Calculated properties

formula & symmetry & system & functional & result \\
\hline
Ti2ZrCN2 & I4mm & (110) surface, 6.6 Å film & DFT (r2SCAN) & mean distance to the nearest neighbour 2.101 Å; distance between the film's outermost nuclei 4.559 Å; shortest distance between two atoms 2.001 Å \\
rutile-type ruthenium oxide & - & Nb$_{Ru}$ center, 1 out of 8 & DFT (r2SCAN) & density of states within about 0.4 eV of the Fermi level 0.586 states/eV per atom \\